- ditantalum nitride (P-31m, trigonal), phosphorus trapped by the nitrogen vacancy, the lowest of the inequivalent N sites: RPBE on rescaled r²SCAN geometries (remark: not checked against measurements; the lowest interstitial has a host atom off its site, which may take a high barrier to reach; in the undisturbed crystal it would dissolve less, bind to vacancies more strongly and perhaps move faster) log₁₀(N_vac/N_host) for a trapped P fraction of 0.5 at T = 100 °C -29.4, log₁₀(N_vac/N_host) for a trapped P fraction of 0.5 at T = 400 °C -16.2, log₁₀(N_vac/N_host) for a trapped P fraction of 0.5 at T = 800 °C -10.1